With HSE06, we obtain for La2LiMgRu2Si4 (C222) ((001) in-plane biaxial strain of +3%) a density of states within about 0.2 eV of the Fermi level of 0.558 states/eV per atom, an energy relative to the unstrained cell of 17.61 meV/atom and a mean in-plane stress, positive in tension of 4.893 GPa.
With r²SCAN0+SOC, we obtain for Au3NaS2Se2Zr (Cmm2) a calculated band gap of 1.68 eV.